FeIr3 (space group Pm-3m, cubic) / r2SCAN+rVV10 / mean density of states in a window of roughly ±0.4 eV centred on EF: 0.861 states/eV per atom / spin polarisation of the electronic states near the Fermi level: 23.75 % / maximum local spin moment: 3.276 μB
Cu9ZnGa2 (space group P4/mmm, tetragonal) / DFT (LDA) / mean density of states in a window of roughly ±0.4 eV centred on EF: 0.286 states/eV per atom
Au3GaAl2 (space group P2_1/m, monoclinic), neutral Ga interstitial, 24-atom cell / SCAN+rVV10 / mean density of states in a window of roughly ±0.4 eV centred on EF: 0.214 states/eV per atom
Ti2MoPd (space group P4/mmm, tetragonal), vanadium incorporated on the Mo sublattice, 1 in 8 / MS-PBEl / mean density of states in a window of roughly ±0.4 eV centred on EF: 0.771 states/eV per atom
PdNi4In (space group F-43m, cubic), Al incorporated on the In sublattice, 1 in 4 / HISS / mean density of states in a window of roughly ±0.4 eV centred on EF: 0.522 states/eV per atom
SrCa2Ir (space group Cmcm, orthorhombic), neutral Ca-on-Sr antisite defect, 24-atom cell / DFT-r2SCAN / mean density of states in a window of roughly ±0.4 eV centred on EF: 0.506 states/eV per atom
La5Rh2Au (space group Fmmm, orthorhombic), neutral Au-on-La antisite defect (site 1 of 3), 32-atom cell / DFT-r2SCAN / mean density of states in a window of roughly ±0.4 eV centred on EF: 0.920 states/eV per atom
LiRhGa2 (space group Fm-3m, cubic), Pd incorporated on the Rh sublattice, 1 in 8 / HISS / mean density of states in a window of roughly ±0.4 eV centred on EF: 0.280 states/eV per atom